Computed values

Compound & System & Method & Remark & Net s spin on the atom (in its PAW sphere) [electrons] & Net p spin on the atom (in its PAW sphere) [electrons] & Net d spin on the atom (in its PAW sphere) [electrons] \\
\hline
amorphous InGaZnO4 & Ga atom (neighbours O at 1.85, 1.86 and 1.87 Å; nearest metal Zn at 2.87 Å; 3.91 Å from the defect) with the most spin in its sphere at an O vacancy (charge +1; the missing O was bonded to 2 Ga and 1 Zn; nearest metals Ga at 2.3 Å, Zn at 2.7 Å, Ga at 3.2 Å, Ga at 3.3 Å and Zn at 3.5 Å) & HSE06 on r2SCAN geometries & a learned potential made the glass; this form is never the stable one in HSE06 & 0.074 & 0.103 & 0.008 \\